LAK on r2SCAN geometries predicts that a Zn atom (neighbours O at 1.91, 1.92 and 2.08 Å; nearest metal Ga at 2.82 Å; 1.88 Å from the defect) at an O vacancy (charge +1; the missing O was bonded to 1 In, 1 Ga and 1 Zn; nearest metals In at 1.7 Å, Zn at 1.9 Å, Ga at 2.7 Å, Zn at 2.9 Å and Zn at 3.6 Å) in low-density a-InGaZnO4 model with ρ = 4.75 g·cm⁻³ (remark: a learned potential made the glass; this form is never the stable one in HSE06) has a s-like net spin within the atom's PAW radius of 0.051 electrons, an on-site p spin magnetisation within the PAW radius of 0.050 electrons and a n_d↑ − n_d↓ in the atom's PAW sphere of 0.006 electrons.